Task: estimate the DFT (PBE) result for tetragonal Y5Co15C4 [P4/mmm, No. 123].
Answer: average volume per atom 12.3 Å^3/atom

Q: What does DFT (PBEsol) give for hexagonal LaPrZn6Si4 [P6/mmm, No. 191]?
A: The average volume per atom is 17.3 Å^3/atom.

Q: What does DFT (PBE) give for tetragonal ErNi4Al8 [I4/mmm, No. 139]?
A: The average volume per atom is 14.4 Å^3/atom.

Task: estimate the DFT (PBE) result for cubic Hf4Co7Ge6 [Im-3m, No. 229] (-1.5% biaxial strain in the (001) plane).
Answer: average volume per atom 13.9 Å^3/atom